Calculated properties

BaMn2As2O8 (#148) | PBE+U | unit-cell edge length a: 5.206 Å | cell length c: 23.78 Å
ordered Sn0.25Si0.25Ge0.5 (#6) | r2SCAN | unit-cell edge length a: 7.149 Å | b-axis length: 4.121 Å | cell length c: 10.12 Å | D_calc: 4.882 g/cm³ | average nearest-neighbor distance ⟨dNN⟩: 2.458 Å | conventional unit cell angle β: 90.05 °
Ga2AlP2N (#156) | PBEsol | unit-cell edge length a: 3.643 Å | cell length c: 8.906 Å | D_calc: 3.932 g/cm³ | average nearest-neighbor distance ⟨dNN⟩: 2.134 Å | min. N–1NN distance: 1.884 Å | longest N–X distance (X = first-shell neighbor): 1.884 Å
Ba3CoGaO6 (#167) | PBE+U | unit-cell edge length a: 10.14 Å | cell length c: 10.94 Å